DFT results

When one impact of a neutral 25 eV O atom on amorphous SiO₂ slab bearing 1.4 free OH groups per square nanometer (incident along the normal, aimed at a point 0.1 Å from the highest Si atom, on a line that passes 1.28 Å from O at the top and 1.96 Å from H 0.1 Å above the top, slab at 0 K) is calculated with PBEsol molecular dynamics (remark: not checked against measurements; one trajectory, not a mean; a learned potential made the glass), the largest depth attained by O along the inward normal from the uppermost host atom (negative above it) is -0.13 angstrom and the largest recoil energy over all atoms of the slab is 14.30 eV.